Calculated properties

formula; symmetry; system; theory; remark; result; experiment
MgZn3Se2STe; Cm; -; TPSSh; -; theoretical direct gap E_g,dir 2.012 eV; -
Au2CdSiTe4; I-42m; -; HSE06; -; "theoretical direct gap E_g,dir 0.374 eV; harmonic mean of the directional hole effective masses 0.094 mₑ"; -
spinel CdAl2O4; -; -; GW (G₀W₀@HSE06); -; theoretical direct gap E_g,dir 5.346 eV; -
GaAl2B2N5; Imm2; -; PBEsol; -; theoretical direct gap E_g,dir 2.788 eV; -
CdHg3ZnSe5; Imm2; at 8 GPa; HSE06; -; theoretical direct gap E_g,dir 0.785 eV; -
Ga3P2As; I-4m2; under biaxial strain of -1% in the (001) plane; optB88-vdW; -; theoretical direct gap E_g,dir 1.317 eV; -
TeS2; R-3m; under biaxial strain of -3% in the (0001) plane; DD-PBE0; -; theoretical direct gap E_g,dir 1.044 eV; -
In2ZrF6; P-3m1; under biaxial strain of -3.6% in the (0001) plane; LDA; -; theoretical direct gap E_g,dir 3.310 eV; -
Y5InN6; P2/m; +1.6% biaxial strain in the (010) plane; evGW0@r2SCAN; -; theoretical direct gap E_g,dir 1.218 eV; -
Ba2STe; P4/mmm; -; DD-PBE0; -; theoretical direct gap E_g,dir 2.789 eV; -
MgAu2F8; C2/m; -4.5% biaxial strain parallel to (001), zero out-of-plane strain; HSE06+D3(BJ); -; "theoretical direct gap E_g,dir 4.100 eV; ΔE vs. the undeformed cell 29.52 meV/atom; direction-averaged in-plane stress σ_ip (positive for tension) -8.632 GPa"; -
Cu3NbSeTe3; R3m; -; TPSSh; -; theoretical direct gap E_g,dir 2.089 eV; -
Al4GaN5; Immm; -3.6% biaxial strain parallel to (001), zero out-of-plane strain; revPBE0+SOC; -; theoretical direct gap E_g,dir 5.658 eV; -
WTe2; R3m; -; vdW-DF-cx; -; theoretical direct gap E_g,dir 1.145 eV; -
Heusler alloy TiRu2Ge; -; -; HSE06; -; theoretical direct gap E_g,dir 0.930 eV; -
MgCN2; R-3m; -; HSE12; -; theoretical direct gap E_g,dir 6.273 eV; -
GaAlN2; R3m; +2% biaxial strain parallel to (10-10), zero out-of-plane strain; HSE06; -; theoretical direct gap E_g,dir 3.513 eV; -
3R-WS2; -; +4.5% biaxial strain parallel to (0001), zero out-of-plane strain; HLE16; -; theoretical direct gap E_g,dir 1.259 eV; unstrained WS2 (3R, R3m): smallest direct gap 2.06 eV (77 K, A exciton transition energy, exciton binding not added)
Al2S3; C2/m; under biaxial strain of -3% in the (001) plane; rVV10; -; theoretical direct gap E_g,dir 2.271 eV; unstrained Al2S3 (α, P61): band gap 4.1 eV (300 K)
In2SSe2; I41md; -; r2SCAN+rVV10; -; theoretical direct gap E_g,dir 1.823 eV; -
Be4CdZn3Te8; P3m1; -; PBEsol+D3(BJ); -; theoretical direct gap E_g,dir 1.410 eV; -
K2SrSnS4; I-42m; under biaxial strain of -1.5% in the (001) plane; r²SCAN; -; theoretical direct gap E_g,dir 2.967 eV; -
Mg2ZnCdTe4; Pm; -1.2% biaxial strain in the (001) plane; HSE06; -; theoretical direct gap E_g,dir 2.415 eV; -
InAlPAs; P3m1; -; HSE06; -; theoretical direct gap E_g,dir 2.036 eV; -
hexagonal CdSe; -; under biaxial strain of -1% in the (11-20) plane; PBEsol; -; theoretical direct gap E_g,dir 0.538 eV; unstrained CdSe (P63mc): band gap 1.8 eV (0 K)
Rb2HfBr6; I4/m; -; evGW0@r2SCAN; -; theoretical direct gap E_g,dir 5.984 eV; -
SnGeTe2; Cm; -; TPSSh; -; theoretical direct gap E_g,dir 0.572 eV; -
Ca4PCl5; C2/m; +2% uniaxial strain along [100], other dimensions held; HSE06; -; theoretical direct gap E_g,dir 2.872 eV; -
KAg2VO4; I-42m; -; r2SCAN0; -; theoretical direct gap E_g,dir 3.812 eV; -
galena (PbS); Fm-3m; under biaxial strain of +1% in the (111) plane; PBEsol; doubtful: the gap is so narrow that the bands may be crossed or inverted; theoretical direct gap E_g,dir 0.207 eV; unstrained PbS (rocksalt, Fm-3m): smallest direct gap 0.41 eV (300 K, direct)
orthorhombic AgAlO2; -; -; M06-SX; -; theoretical direct gap E_g,dir 2.907 eV; -
ZnO; P63mc; under biaxial strain of +1% in the (11-20) plane; evGW0@r2SCAN; -; theoretical direct gap E_g,dir 2.544 eV; unstrained ZnO (wurtzite, P63mc): band gap 3.37 eV (bulk)